## aqueous-phase scission of the aluminum–nitrogen bond in Al(OH)2(H2O)-NHAl(OH)2(H2O) (a molecular model for AlN) by NH3, 1 M etchant, 3 more waters treated explicitly, bond from the metal to the incoming group forms first
ωB97M-V/SMD//B3LYP-D4 results
remark: this method missed its lab check; includes the metal's uptake of water; the metal may hold too few waters; forms with a further bridge, which can be much lower, were left out
relative electronic energy of TS2 (Al-N scission, separated reactants as zero): -42.6 kJ/mol
electronic energy ΔE of the product complex referenced to the free reactants: -144.4 kJ/mol

## Si–C bond-breaking reaction between H2O and the organosilicate low-k model compound Si(CH3)(OH)2-CH3 in the aqueous phase, 3 additional explicit waters, pure water, dissociative mechanism
ωB97M-V/SMD//B3LYP-D4 results
remark: this method missed its lab check; no saddle was found, so a constrained structure stands in for it
electronic energy of TS2 (Si–O bond formation) relative to separated reactants: 86.4 kJ/mol